{"compound": "the reaction NH3* → NH2* + H* on Ru(10-11)", "method": "optB88-vdW//rev-vdW-DF2", "remark": "not checked against measurements", "reaction energy relative to isolated adsorbed species, without coadsorbate interactions [eV]": -0.41}
{"compound": "reaction Mo(C6H6)2* → Mo(cyclo[CCHCHCHCHCH])(C6H6)* + H* on Mo(110) precovered with 11.4 O per nm²", "system": "1.75 nm² cell", "method": "r2SCAN+rVV10//rev-vdW-DF2", "remark": "this method puts whole depositions too far uphill; includes a transfer of charge that depends on the cell, and is probably overstated; the layer rearranges into a higher form than its reference, and a lower one may exist; the layer has a lower arrangement that the search missed", "reaction energy relative to isolated adsorbed species, without coadsorbate interactions [eV]": -1.64}
{"compound": "the reaction Ir(MeCp)(cod)* + O* → Ir(cyclo[CCH2CH2CHCHCH2CH2CH])(MeCp)* + OH* on Ir(211)", "system": "cod: 1,5-cyclooctadiene", "method": "optB88-vdW//rev-vdW-DF2", "remark": "this method puts whole depositions too far uphill", "reaction energy relative to isolated adsorbed species, without coadsorbate interactions [eV]": -1.05}
{"compound": "β-phase Si3N4 (0001) surface functionalized with NH2 at 6.0 groups/nm² and NH at 6.0 groups/nm²", "system": "etch step (*N)2TiF2 + HF(g) → (*N)TiF3 + *NH (HF breaking the Ti-N back bond; once the site has reacted with 1 HF; Ti in place of the reacting Si atom; the site also has a dative bond to *NH2), 1.50 nm² cell", "method": "r2SCAN+rVV10", "remark": "not checked against measurements; other bonds change too", "product energy relative to the separated reactants at the best site found [eV]": -1.65}